Relaxed structures from a DFT study of Au on Ga's site at the Ga core of the 30° Shockley partial in GaAs (F-43m)

They can include metastable forms and reference structures, such as a clean host or a free molecule. Learned potentials proposed many of the starting structures, and made any amorphous part.

The defect in the dipole's cell (As288AuGa287), relaxed in r2SCAN:
576
Lattice="21.4436 -19.6645 0.9696 20.3312 19.6645 -0.8532 0 0 16.0337" pbc="T T T"
As 12.495 9.403 -0.353
Ga 28.723 10.225 -0.287
As 17.198 6.13 -0.179
Ga 26.459 6.94 -0.192
As 19.49 9.393 -0.164
As 26.426 9.39 -0.205
Ga 14.83 10.212 -0.232
Ga 21.806 10.206 -0.156
As 14.855 12.671 -0.212
Ga 24.114 13.477 -0.153
As 21.913 2.849 -0.058
Ga 17.265 3.68 -0.11
Ga 24.217 3.666 -0.078
As 24.154 6.119 -0.142
Ga 19.519 6.94 -0.145
As 21.805 12.661 -0.128
Ga 17.185 13.489 -0.141
As 17.248 15.945 -0.067
As 24.137 15.932 -0.083
Ga 19.578 16.778 -0.033
As 12.972 -0.455 0.145
As 19.728 -0.416 0.074
Ga 15.218 0.414 0.06
Ga 22.03 0.397 0.06
Ga 12.989 -2.916 0.289
Ga 26.842 -2.875 0.257
As 29.287 -6.95 0.413
As 31.629 -3.604 0.416
Ga 10.729 -6.303 0.468
Ga 31.616 -6.079 0.51
As 10.758 -3.894 0.475
As 8.392 -7.005 0.593
Ga 6.099 -2.9 0.715
Ga 33.984 -2.805 0.837
As 6.141 -0.426 0.853
Ga 3.903 0.443 0.955
As 41.215 -0.422 1.078
Ga 38.92 0.412 1.12
As 34.143 -0.355 1.209
As 4.221 2.884 1.196
Ga 6.582 3.686 1.264
As 6.637 6.142 1.37
Ga 34.481 3.74 1.477
As 34.523 6.187 1.523
Ga 8.982 6.926 1.562
Ga 11.329 10.248 1.625
As 11.429 2.809 1.685
As 32.176 3.007 1.667
As 13.691 6.128 1.727
Ga 29.896 7.028 1.691
As 29.885 9.46 1.706
As 9.583 -0.621 1.762
Ga 13.745 3.673 1.803
As 27.619 6.139 1.807
Ga 16.02 6.942 1.809
As 16.003 9.397 1.784
As 22.962 9.388 1.845
Ga 18.327 10.212 1.837
Ga 25.271 10.202 1.808
As 25.262 12.654 1.833
As 18.437 2.855 1.92
As 25.381 2.854 1.933
Ga 20.749 3.669 1.935
Ga 27.679 3.68 1.864
As 20.682 6.121 1.869
Ga 22.995 6.934 1.861
As 18.341 12.668 1.865
Ga 20.66 13.486 1.886
Ga 23.026 16.775 1.949
As 30.019 -0.413 2.004
As 20.71 15.942 1.962
As 16.283 -0.414 2.121
As 23.193 -0.426 2.082
Ga 11.767 0.396 2.078
Ga 18.583 0.408 2.081
Ga 25.481 0.4 2.062
As 18.724 -16.789 2.184
Ga 21.036 -15.958 2.161
As 21.105 -13.504 2.244
As 21.037 -3.689 2.201
Ga 16.411 -2.866 2.222
Ga 23.348 -2.876 2.208
Ga 16.493 -12.669 2.3
Ga 23.424 -12.686 2.258
As 16.499 -10.219 2.331
As 23.447 -10.231 2.29
Ga 18.808 -9.406 2.289
Ga 25.772 -9.419 2.337
As 18.785 -6.954 2.276
As 25.763 -6.963 2.314
Ga 21.096 -6.141 2.263
As 14.118 -3.699 2.309
As 28.045 -3.686 2.302
Ga 30.365 -2.826 2.341
Ga 32.157 0.658 2.342
Ga 14.156 -6.152 2.353
Ga 28.089 -6.142 2.388
Ga 9.556 -3.008 2.406
As 30.449 -10.264 2.491
Ga 11.874 -9.429 2.467
As 11.861 -6.988 2.496
As 32.792 -6.942 2.545
Ga 7.233 -6.2 2.613
Ga 35.133 -6.15 2.747
As 7.25 -3.755 2.665
Ga 7.494 0.415 2.741
As 35.188 -3.691 2.817
Ga 37.544 -2.889 2.915
As 2.835 -0.425 2.963
Ga 0.552 0.421 3.011
As 37.787 -0.435 3.111
Ga 35.502 0.37 3.169
As 7.797 2.827 3.257
As 35.616 2.857 3.432
Ga 33.378 6.992 3.549
Ga 10.171 3.585 3.611
As 10.165 6.069 3.598
Ga 31.085 3.851 3.689
As 31.049 6.267 3.683
Ga 12.494 6.927 3.705
As 12.496 9.401 3.655
Ga 28.73 10.238 3.728
As 17.193 6.122 3.83
Ga 26.463 6.949 3.813
As 19.491 9.392 3.844
As 26.43 9.402 3.805
Ga 14.829 10.215 3.773
As 14.85 12.676 3.792
As 14.929 2.854 3.851
As 28.844 2.863 3.861
Ga 17.256 3.669 3.903
Ga 24.224 3.671 3.929
As 24.159 6.125 3.868
Ga 19.514 6.937 3.864
Ga 21.808 10.209 3.851
As 21.817 12.666 3.879
Ga 17.181 13.485 3.871
Ga 24.13 13.488 3.854
As 24.181 15.947 3.922
Ga 28.921 0.383 4.033
As 21.921 2.853 3.952
As 17.238 15.941 3.95
Ga 19.566 16.774 3.979
As 19.765 -0.418 4.085
As 26.633 -0.423 4.092
Ga 15.059 0.41 4.093
Ga 22.057 0.402 4.077
As 22.185 -16.783 4.156
Ga 17.577 -15.962 4.208
Ga 24.513 -15.952 4.175
As 17.577 -3.689 4.224
As 24.53 -3.694 4.234
Ga 19.879 -2.87 4.197
As 12.734 -0.434 4.2
As 17.639 -13.503 4.286
As 24.584 -13.498 4.265
Ga 19.949 -12.682 4.256
Ga 26.916 -12.686 4.332
As 19.964 -10.226 4.29
Ga 15.348 -9.41 4.347
Ga 22.281 -9.411 4.291
As 15.327 -6.961 4.34
As 22.265 -6.957 4.276
Ga 17.63 -6.141 4.282
Ga 24.585 -6.147 4.303
Ga 12.94 -2.882 4.301
Ga 26.848 -2.869 4.271
As 13.049 -10.237 4.434
As 26.95 -10.225 4.355
As 29.298 -6.937 4.418
As 31.659 -3.587 4.414
Ga 29.285 -9.41 4.466
Ga 10.669 -6.135 4.487
Ga 31.629 -6.071 4.51
As 10.636 -3.656 4.5
As 8.38 -6.981 4.608
Ga 6.168 -2.901 4.717
Ga 34.045 -2.852 4.829
As 6.418 -0.437 4.812
Ga 32.262 0.653 4.84
Ga 4.092 0.417 4.927
As 41.165 -0.426 5.104
As 34.393 -0.431 5.21
Ga 38.883 0.418 5.156
As 4.249 2.874 5.194
Ga 6.597 3.677 5.257
As 6.647 6.138 5.366
Ga 34.518 3.761 5.458
As 34.538 6.2 5.532
As 32.238 2.977 5.637
Ga 8.987 6.928 5.562
Ga 11.33 10.251 5.631
As 11.386 2.785 5.716
As 13.679 6.111 5.74
Ga 29.904 7.008 5.712
As 29.889 9.445 5.718
Ga 13.725 3.649 5.821
Ga 27.679 3.683 5.847
As 27.619 6.139 5.813
Ga 16.012 6.931 5.816
As 16 9.388 5.787
Ga 18.326 10.206 5.844
Ga 25.267 10.199 5.818
As 25.255 12.649 5.849
As 18.44 2.856 5.926
As 25.384 2.854 5.943
Ga 20.75 3.671 5.94
As 20.681 6.123 5.877
Ga 22.993 6.935 5.868
As 22.959 9.388 5.854
As 18.343 12.663 5.871
Ga 20.663 13.485 5.89
Ga 23.034 16.781 5.943
As 30.27 -0.345 6.002
As 20.718 15.942 5.961
As 16.3 -0.421 6.069
As 23.213 -0.42 6.105
Ga 18.591 0.408 6.056
Ga 25.511 0.402 6.088
As 18.722 -16.784 6.196
Ga 21.037 -15.953 6.171
As 21.045 -3.685 6.216
Ga 16.41 -2.872 6.215
Ga 23.358 -2.872 6.222
As 21.104 -13.498 6.252
Ga 16.508 -12.662 6.307
Ga 23.423 -12.675 6.267
As 16.505 -10.213 6.343
As 23.451 -10.219 6.298
Ga 18.814 -9.401 6.3
Ga 25.778 -9.406 6.347
As 18.789 -6.949 6.29
As 25.778 -6.948 6.322
Ga 14.16 -6.159 6.345
Ga 21.102 -6.137 6.275
As 14.118 -3.707 6.286
As 28.08 -3.661 6.305
Ga 30.405 -2.785 6.335
Ga 11.627 0.385 6.274
Ga 11.875 -9.441 6.437
As 11.863 -7 6.435
Ga 28.108 -6.124 6.394
As 30.452 -10.261 6.496
As 32.792 -6.938 6.553
Ga 7.223 -6.205 6.635
Ga 9.522 -3.005 6.624
As 7.223 -3.767 6.714
Ga 35.137 -6.163 6.763
As 35.191 -3.703 6.842
Ga 37.541 -2.885 6.936
As 2.877 -0.417 6.902
Ga 7.351 0.436 6.943
Ga 0.59 0.423 6.971
As 37.755 -0.425 7.162
Ga 35.483 0.454 7.22
As 9.516 -0.612 7.255
As 7.758 2.854 7.285
As 35.621 2.906 7.446
Ga 10.148 3.603 7.633
As 10.155 6.081 7.609
Ga 33.379 7.004 7.556
Ga 31.091 3.746 7.665
As 31.076 6.195 7.685
Ga 12.489 6.931 7.713
As 12.494 9.404 7.663
Ga 28.72 10.229 7.731
As 17.196 6.132 7.839
Ga 26.457 6.938 7.822
As 26.425 9.389 7.811
Ga 14.832 10.203 7.779
As 14.86 12.66 7.798
As 14.949 2.852 7.858
As 28.829 2.887 7.87
Ga 17.262 3.682 7.907
Ga 24.219 3.67 7.936
As 24.152 6.122 7.875
Ga 19.516 6.942 7.873
As 19.488 9.394 7.855
Ga 21.804 10.208 7.861
As 21.803 12.662 7.891
Ga 17.188 13.483 7.877
Ga 24.113 13.479 7.865
As 24.136 15.933 7.936
Ga 29.045 0.445 7.988
As 21.915 2.85 7.958
As 17.255 15.941 7.955
Ga 19.586 16.776 7.984
As 19.728 -0.415 8.094
As 26.74 -0.411 8.086
Ga 15.213 0.414 8.077
Ga 22.032 0.399 8.083
As 22.194 -16.782 8.158
Ga 17.599 -15.951 8.225
Ga 24.522 -15.954 8.174
As 17.562 -3.683 8.232
As 24.554 -3.681 8.242
Ga 19.867 -2.866 8.203
As 12.968 -0.456 8.162
As 17.645 -13.495 8.299
As 24.589 -13.499 8.264
Ga 19.956 -12.677 8.268
Ga 26.922 -12.695 8.334
As 19.972 -10.221 8.299
Ga 22.288 -9.405 8.301
As 22.277 -6.95 8.284
Ga 17.62 -6.136 8.291
Ga 24.599 -6.136 8.311
Ga 12.986 -2.916 8.305
Ga 26.88 -2.863 8.28
As 13.029 -10.213 8.442
As 26.952 -10.231 8.361
Ga 15.339 -9.406 8.356
As 15.312 -6.955 8.351
As 29.295 -6.94 8.429
As 31.639 -3.598 8.428
Ga 29.285 -9.414 8.474
Ga 10.728 -6.303 8.485
Ga 31.627 -6.084 8.524
As 10.756 -3.894 8.492
As 8.389 -7.003 8.611
Ga 6.098 -2.897 8.735
Ga 34.006 -2.881 8.841
As 6.14 -0.424 8.873
Ga 3.901 0.444 8.975
As 41.243 -0.426 9.095
Ga 38.962 0.418 9.147
As 34.296 -0.422 9.191
As 4.219 2.885 9.214
Ga 6.58 3.686 9.281
As 6.636 6.142 9.386
Ga 34.547 3.769 9.497
As 34.535 6.206 9.542
Ga 8.981 6.926 9.577
Ga 11.326 10.248 9.642
As 11.428 2.809 9.702
As 32.226 3.054 9.716
As 13.69 6.129 9.744
Ga 29.906 7.007 9.696
As 29.889 9.444 9.711
As 9.582 -0.62 9.781
Ga 32.244 0.666 9.773
Ga 13.744 3.674 9.82
As 27.623 6.138 9.819
Ga 16.018 6.944 9.828
As 16 9.399 9.803
Ga 25.27 10.202 9.824
As 18.435 2.856 9.935
As 25.383 2.852 9.944
Ga 20.747 3.671 9.949
Ga 27.675 3.682 9.887
As 20.68 6.123 9.886
Ga 22.993 6.936 9.879
As 22.961 9.389 9.862
Ga 18.325 10.212 9.856
As 18.338 12.668 9.886
As 25.261 12.654 9.85
Ga 20.657 13.487 9.906
As 20.708 15.942 9.984
Ga 23.024 16.774 9.969
As 16.279 -0.414 10.136
As 23.228 -0.42 10.084
As 30.134 -0.404 10.108
Ga 11.765 0.396 10.095
Ga 18.577 0.408 10.096
Ga 25.532 0.4 10.066
As 18.736 -16.783 10.21
Ga 21.047 -15.953 10.181
As 21.046 -3.684 10.214
Ga 16.41 -2.866 10.237
Ga 23.359 -2.871 10.222
As 21.111 -13.498 10.261
Ga 16.51 -12.66 10.32
Ga 23.43 -12.681 10.275
As 16.505 -10.212 10.347
As 23.454 -10.224 10.307
Ga 18.814 -9.401 10.305
As 25.776 -6.951 10.332
As 18.79 -6.949 10.291
Ga 21.103 -6.136 10.278
As 14.117 -3.701 10.324
As 28.079 -3.668 10.327
Ga 25.779 -9.41 10.354
Ga 14.156 -6.154 10.367
Ga 28.105 -6.131 10.41
Ga 9.555 -3.008 10.423
Ga 30.425 -2.855 10.402
As 30.448 -10.264 10.507
Ga 11.875 -9.435 10.48
As 11.861 -6.993 10.51
As 32.787 -6.941 10.568
Ga 7.231 -6.198 10.63
As 7.249 -3.754 10.683
Ga 35.137 -6.176 10.757
As 35.195 -3.727 10.831
Ga 7.493 0.415 10.761
Ga 37.54 -2.89 10.93
As 2.835 -0.425 10.985
Ga 0.552 0.421 11.04
As 37.792 -0.43 11.109
Ga 35.532 0.434 11.223
As 7.796 2.828 11.275
As 35.617 2.899 11.481
Ga 10.17 3.586 11.628
As 10.164 6.07 11.615
Ga 33.382 6.994 11.577
As 31.054 6.253 11.686
Ga 12.493 6.929 11.722
As 12.493 9.402 11.673
Ga 28.735 10.229 11.736
Ga 31.052 3.832 11.768
As 17.191 6.124 11.848
Ga 26.465 6.948 11.83
As 26.432 9.4 11.818
Ga 14.826 10.218 11.795
As 14.842 12.679 11.819
As 14.929 2.854 11.868
As 28.819 2.871 11.892
Ga 17.256 3.67 11.919
Ga 24.222 3.67 11.943
As 24.16 6.124 11.881
Ga 19.513 6.938 11.882
As 19.49 9.393 11.862
Ga 21.807 10.209 11.87
As 21.815 12.666 11.897
Ga 17.173 13.491 11.89
Ga 24.129 13.487 11.872
As 24.18 15.946 11.941
As 21.919 2.852 11.962
As 17.225 15.947 11.973
Ga 19.555 16.775 11.999
As 19.768 -0.418 12.09
As 26.667 -0.422 12.095
Ga 15.059 0.41 12.109
Ga 22.062 0.401 12.074
Ga 28.962 0.417 12.133
As 22.184 -16.783 12.179
Ga 17.587 -15.952 12.236
Ga 24.512 -15.953 12.195
As 17.578 -3.688 12.237
As 24.535 -3.691 12.248
Ga 19.88 -2.869 12.209
As 12.734 -0.435 12.217
As 17.645 -13.493 12.31
As 24.582 -13.5 12.283
Ga 19.954 -12.678 12.274
Ga 26.914 -12.689 12.349
As 19.967 -10.222 12.307
Ga 22.283 -9.409 12.307
As 22.266 -6.955 12.291
Ga 17.631 -6.139 12.297
Ga 24.587 -6.146 12.319
Ga 12.941 -2.883 12.317
Ga 26.856 -2.873 12.296
As 13.048 -10.235 12.448
As 26.948 -10.229 12.373
Ga 15.349 -9.407 12.365
As 15.327 -6.96 12.356
As 29.293 -6.945 12.442
Ga 29.282 -9.415 12.484
Ga 10.67 -6.138 12.502
Ga 31.622 -6.072 12.54
As 10.637 -3.659 12.515
As 31.663 -3.595 12.475
As 8.382 -6.988 12.619
Ga 6.168 -2.901 12.736
Ga 34.063 -2.857 12.836
As 6.416 -0.438 12.831
Ga 4.09 0.416 12.948
As 34.369 -0.463 13.118
As 41.144 -0.424 13.125
Ga 38.85 0.41 13.189
As 4.248 2.872 13.213
Ga 6.596 3.676 13.275
As 6.646 6.136 13.383
Au 32.235 0.599 13.544
Ga 34.476 3.805 13.51
As 34.55 6.237 13.562
Ga 8.986 6.926 13.579
As 11.387 2.785 13.733
As 32.214 3.055 13.689
Ga 29.908 7.005 13.728
As 29.889 9.444 13.727
Ga 11.326 10.249 13.65
Ga 13.726 3.649 13.838
As 13.678 6.112 13.757
As 27.619 6.144 13.829
Ga 16.011 6.934 13.835
As 15.998 9.392 13.808
Ga 25.269 10.197 13.833
As 18.441 2.856 13.941
Ga 27.662 3.69 13.891
As 20.684 6.121 13.892
Ga 22.996 6.933 13.884
As 22.961 9.386 13.87
Ga 18.324 10.208 13.861
As 25.257 12.647 13.864
As 18.34 12.665 13.887
Ga 20.66 13.486 13.908
As 25.372 2.851 13.955
Ga 20.752 3.669 13.955
As 20.714 15.943 13.979
Ga 23.03 16.78 13.96
As 16.304 -0.42 14.083
As 23.197 -0.424 14.103
As 30.101 -0.429 14.122
Ga 18.596 0.407 14.067
Ga 25.491 0.395 14.081
As 18.714 -16.791 14.222
Ga 21.028 -15.959 14.193
As 21.041 -3.685 14.229
Ga 16.412 -2.872 14.23
Ga 23.352 -2.874 14.232
As 21.097 -13.505 14.272
Ga 23.415 -12.685 14.286
Ga 16.516 -12.64 14.33
As 23.44 -10.232 14.316
Ga 18.818 -9.393 14.317
As 25.752 -6.975 14.341
As 18.79 -6.944 14.306
Ga 21.101 -6.136 14.29
As 14.119 -3.706 14.302
As 28.037 -3.715 14.33
Ga 11.629 0.385 14.291
As 16.511 -10.196 14.362
Ga 25.764 -9.426 14.365
Ga 14.161 -6.158 14.362
Ga 28.074 -6.16 14.417
Ga 30.346 -2.827 14.385
As 30.449 -10.264 14.514
Ga 11.876 -9.44 14.455
As 11.864 -6.999 14.451
As 32.786 -6.943 14.577
Ga 7.227 -6.211 14.649
Ga 9.524 -3.007 14.64
As 7.225 -3.771 14.729
Ga 35.124 -6.15 14.792
As 35.168 -3.694 14.881
As 2.867 -0.417 14.92
Ga 37.514 -2.874 14.957
Ga 0.575 0.419 14.99
Ga 7.353 0.435 14.96
As 37.676 -0.413 15.182
Ga 35.351 0.425 15.217
As 9.519 -0.614 15.27
As 7.759 2.854 15.303
As 35.585 2.887 15.464
Ga 10.149 3.603 15.65
As 10.155 6.081 15.626
Ga 33.366 7.014 15.583
Ga 31.073 3.787 15.69
As 31.054 6.23 15.723
Ga 12.49 6.931 15.731
As 14.951 2.852 15.875
As 28.816 2.878 15.884
Ga 28.898 0.417 16.012
As 26.624 -0.427 16.112
As 22.191 -16.786 16.177
Ga 17.56 -15.964 16.242
Ga 24.519 -15.957 16.192
As 17.562 -3.682 16.249
Ga 19.867 -2.867 16.219
As 17.635 -13.504 16.317
As 24.585 -13.503 16.282
Ga 19.945 -12.685 16.286
As 19.964 -10.229 16.316
Ga 22.279 -9.414 16.318
As 22.263 -6.96 16.302
Ga 24.581 -6.15 16.329
Ga 17.62 -6.135 16.309
As 24.525 -3.697 16.259
Ga 26.919 -12.7 16.352
As 26.947 -10.238 16.379
Ga 15.338 -9.401 16.375
As 15.313 -6.951 16.369
As 13.027 -10.204 16.464
Ga 29.281 -9.42 16.492
